Simulation summary

At the HSE06 hybrid DFT level, triclinic Ge₂O₃F₂ (P-1, no. 2) shows a calculated band-gap energy of 3.47 eV.
According to r2SCAN meta-GGA, orthorhombic YMoRu (Imma, no. 74) has a compression modulus of 164 GPa.
At the r2SCAN meta-GGA level, tetragonal DyNi₂Si₂ (I4/mmm, no. 139) shows a worst-axis ρ0λ of 11.7 ×10⁻¹⁶ Ω m².
According to r2SCAN meta-GGA, tetragonal Sc₅Mg₂RhPt₂ (P4/mbm, no. 127) has an unscreened free-carrier plasma energy ħω_p of 2.53 eV, a smallest principal Drude plasma energy ħω_p of 2.12 eV, an energy of the lowest-lying plasmon of 12.05 eV, a Q_LSP (−ε′/ε″) at 633 nm of 0.13, a solar absorptance at zero transmittance of 42 % and a T_vis of a 10 nm film of 28 %.